Calculated properties

- hexagonal AuF3 (P6122, hexagonal): r²SCAN+rVV10 mean atomic volume 15 Å^3/atom
- tetragonal GaNi6Ge (P4/mmm, tetragonal): r²SCAN mean atomic volume 11 Å^3/atom
- trigonal PuYBaO6 (P-31c, trigonal): r²SCAN+U formation energy per atom -3.0 eV per atom
- monoclinic In4Zn2Sr3 (C2/m, monoclinic): r²SCAN (remark: metallic, and in good metals electrons carry most of the heat) bulk modulus divided by modulus of rigidity 1.45, compressional wave velocity 3.69 km s⁻¹, transverse wave speed cT 2.21 km s⁻¹, average sound velocity 2.45 km s⁻¹, Debye temperature θD 238 K, minimum lattice thermal conductivity 0.48 W/(m·K)
- cubic AgEuFr2Br6 (Fm-3m, cubic): r²SCAN+rVV10 DOS at EF with SOC 0.42 per eV per atom
- Cr4Mn2Zn3N3 (C2/c): r²SCAN free-carrier plasma frequency 2.09 eV, Fermi-surface rms average of vF 2.61 ×10⁵ m/s, interconnect figure of merit ρλ 36.9 ×10⁻¹⁶ Ω m², plasma frequency along the direction where it is lowest 0.41 eV, ħω_p (max) 2.58 eV, best-axis ρλ 24.9 ×10⁻¹⁶ Ω m²
- Au3Cd5 (I4/mcm): r²SCAN shear modulus μ 25.8 GPa, Young modulus 70.5 GPa, Poisson's ratio σ 0.37, D_calc 12.1 g/cm^3, bulk modulus (K) 87.7 GPa, universal anisotropy index (5G_V/GR + KV/KR − 6) 2.0
- cubic U3SrRb4O12 (Im-3m, cubic): r²SCAN 2p orbital population per O atom (occupied states) 4.7, normalized first moment of the occupied O 2p projected density of states about the VBM -1.91 eV
- cubic GaPdFeTi (F-43m, cubic): r²SCAN R at λ = 450 nm 53 %, R at λ = 550 nm 52 %, R at λ = 633 nm 49 %, R at λ = 650 nm 49 %
- tetragonal CuPtFe2 (I4/mmm, tetragonal): r²SCAN formation energy per atom -0.1 eV per atom
- monoclinic RuNiGe (Cm, monoclinic): r²SCAN real relative permittivity (n² − k²) at 633 nm -2.2, imaginary part of the dielectric constant at a wavelength of 633 nm 25
- rhombohedral BiAg3Se3 (R3c, rhombohedral): r²SCAN+rVV10 ⟨V_Bader⟩(Ag) 20.7 Å3, ⟨V_Bader⟩(Bi) 25.8 Å3, ⟨V_Bader⟩(Se) 26.7 Å3